First-principles data

With hybrid DFT (HSE06), we obtain for ordered Fe2Ga0.5Al0.5N (P-6m2) a magnetic moment of 0.08 μB per atom. With hybrid DFT (HSE06), we obtain for Ni14CoMn (Amm2) a magnetic moment of 1.07 μB per atom. Calculations on Ni4Fe3Co (P4/mmm) (under +1.5% shear between [100] and [001]) with DFT (PBEsol) yield a magnetic moment of 1.47 μB per atom. Calculations on Sc5MnPd4 (P4/mmm) with r²SCAN+SOC yield a magnetic moment of 0.32 μB per atom. Calculations on Al3CuPtCo (Pmm2) with DFT (PBEsol) yield a magnetic moment of 0.23 μB per atom. Calculations on Au5Ni4 (I4/mmm) (lattice parameters set to Pd4Au5 values) with DFT (r2SCAN) yield a magnetic moment of 0.30 μB per atom. Calculations on Ir3Cr (Pm-3m) (uniaxially strained by +1.5% along [111]) with DFT (PBEsol) yield a magnetic moment of 0.28 μB per atom. Calculations on V2NiMnO7 (C2) (uniaxially strained by -3% along [001]) with DFT (r2SCAN) (remark: not the ground state) yield a magnetic moment of 0.64 μB per atom. With AM05, we obtain for SrMnZnSb (P4/nmm) (remark: not the ground state) a magnetic moment of 0.52 μB per atom. With DFT (r2SCAN), we obtain for Co7Ti (Fm-3m) (-2.25% biaxial strain in (001), no Poisson relaxation) (remark: doubtful) a magnetic moment of 1.28 μB per atom. Calculations on Fe2BC3 (Fmm2) (lattice parameters set to Ru2BC3 values) with DFT (LDA) yield a magnetic moment of 0.72 μB per atom. With DFT (r2SCAN), we obtain for Bi2PdU (P4/nmm) a magnetic moment of 0.00 μB per atom. With DFT (LDA), we obtain for VTi3S3Se5 (P3m1) (uniaxially strained by +3% along [1-100]) a magnetic moment of 0.04 μB per atom. Calculations on O (P42/mnm) with vdW-DF-cx yield a magnetic moment of 1.00 μB per atom. With r²SCAN+rVV10, we obtain for MnAl2TiO6 (R3) (+1% biaxial strain in the (0001) plane) (remark: not the ground state) a magnetic moment of 0.50 μB per atom. With r²SCAN+rVV10, we obtain for CoKF3 (P4/mmm) a magnetic moment of 0.00 μB per atom. Calculations on AgCr3Se8 (C2/m) (ferromagnetic (010) planes stacked antiferromagnetically) with r²SCAN+rVV10 yield a magnetic moment of 0.00 μB per atom. Calculations on UPd2Si2 (I4/mmm) with r²SCAN-L yield a magnetic moment of 0.00 μB per atom. Calculations on Ag3V (P63/mmc) with DFT (r2SCAN) yield a magnetic moment of 0.00 μB per atom. Calculations on NiPtCo2 (Pmmm) with DFT (PBEsol) yield a magnetic moment of 1.13 μB per atom. With DFT (r2SCAN), we obtain for Ni2Li (Pnma) (lattice parameters set to MgNi2 values) a magnetic moment of 0.36 μB per atom. Calculations on CrCoFe6 (I4/mmm) with DFT (r2SCAN) (remark: doubtful) yield a magnetic moment of 1.86 μB per atom. Calculations on Fe3CaO4 (Pm-3m) (parallel magnetic moments) with DFT (r2SCAN) yield a magnetic moment of 1.50 μB per atom. Calculations on FeCo4Pt (P6/mmm) with hybrid DFT (HSE06) yield a magnetic moment of 1.87 μB per atom.